First-principles data

Q: What does DFT-r2SCAN give for the Tm₃Cu₄Ga₄(1 2 1) surface (space group Immm, orthorhombic) (remark: on (121), nearest to Cu and Ga)?
A: The r2SCAN energy of NH₃ fragments coadsorbed on neighboring sites is -1.71 eV.